With HSE06 on r²SCAN geometries, we obtain for an O atom (bonded to 1 In and 2 Ga at 1.89 to 2.22 Å) in low-density amorphous InGaZnO4 (4.75 g/cm³) (defect-free, quenched sample 4) (remark: such values missed their lab check; a learned potential made the glass) a quadrupole coupling C_Q of ¹⁷O of 5.00 MHz.